## wurtzite AlN containing 33.3 at.% antimony relative to total cations, stress-free, one quasi-random Al32Sb16N48 cell
r2SCAN results
remark: not checked against measurements
unit-cell dimension a: 3.279 Å
c: 5.353 Å